chalcopyrite CuGaS2, Ti at the Ga position, with 25% titanium by hybrid DFT (HSE06) => length of lattice vector a 5.354 Å, unit cell dimension c 10.73 Å
tetragonal Cd2Hg2MgS5 (space group I-4m2, tetragonal) by DFT (r2SCAN) => length of lattice vector a 4.152 Å, unit cell dimension c 29.06 Å
Ca3ZnO (space group R-3m), N substituting for O, 1 in 7 by DFT (r2SCAN) => length of lattice vector a 6.806 Å, unit cell dimension c 8.336 Å, mean distance between the dopant and its 6 nearest neighbours 2.373 Å, relative change in volume per atom 0.606 %
rhombohedral La2RuSi (space group R3m, rhombohedral) by DFT (r2SCAN) => length of lattice vector a 4.216 Å, unit cell dimension c 23.34 Å, crystallographic density Dx 5.644 g/cm3, nearest-neighbor distance averaged over all atoms 2.761 Å, shortest interatomic distance 2.434 Å
1T-TiTe2 (space group P-3m1) by rev-vdW-DF2 => length of lattice vector a 3.753 Å, unit cell dimension c 6.519 Å; vs measured: a = 3.763, c = 6.529 Å
monoclinic ordered Sn0.6Ge0.4 (space group Cm, monoclinic), In at the Ge position (next to 3 Ge and 1 Sn), 1/12 substitution by DFT (r2SCAN) => length of lattice vector a 14.68 Å, b 4.391 Å, unit cell dimension c 10.80 Å, mean distance between the dopant and its 4 nearest neighbours 2.696 Å, relative change in volume per atom 1.222 %
triclinic AlIn5P4Sb2 (space group P1, triclinic), Sn at the In position (site 1 of 5), 1/20 substitution by DFT (r2SCAN) => length of lattice vector a 4.305 Å, b 7.419 Å, unit cell dimension c 11.32 Å, mean distance between the dopant and its 4 nearest neighbours 2.649 Å, relative change in volume per atom 0.685 %
In7GaTe8 (space group C2) by DFT (r2SCAN) => length of lattice vector a 11.14 Å, b 8.594 Å, unit cell dimension c 11.17 Å
orthorhombic LuO3Sc (space group Pnma, orthorhombic) by hybrid DFT (HSE06) => length of lattice vector a 5.642 Å, b 7.913 Å, unit cell dimension c 5.347 Å, crystallographic density Dx 7.455 g/cm3, nearest-neighbor distance averaged over all atoms 2.103 Å, shortest interatomic distance 2.064 Å
Ag2HgSiS2Se2 (space group Fmm2), Te substituting for S, 1 in 8 by DFT (r2SCAN) => length of lattice vector a 8.159 Å, b 8.196 Å, unit cell dimension c 11.76 Å, average distance from the impurity site to its closest neighbour 2.520 Å, relative change in volume per atom 1.816 %
tetragonal PtRh3Y4 (space group P4/mmm, tetragonal) by DFT (r2SCAN) => length of lattice vector a 4.838 Å, unit cell dimension c 6.913 Å
tetragonal CaPd9Zr2 (space group P4/mmm, tetragonal) by DFT (r2SCAN) => length of lattice vector a 4.023 Å, unit cell dimension c 12.12 Å